DFT results

At the HSE level, the Mg_{Si}–V_{C} pair in 4H-silicon carbide (4H polytype, charge -1, spin 1/2, on the hexagonal site of C and the quasi-cubic site of Si, about Cs symmetry, nucleus: C with 4 Si at 1.88 to 1.91 Å, 1.88 Å from the atom with the most spin) shows a principal ¹³C hyperfine value (smallest in size) of 14.0 MHz, a principal ¹³C hyperfine value (middle in size) of 14.1 MHz, a principal ¹³C hyperfine value (largest in size) of 28.5 MHz and a core-polarization part of the isotropic ¹³C hyperfine coupling of -4.18 MHz.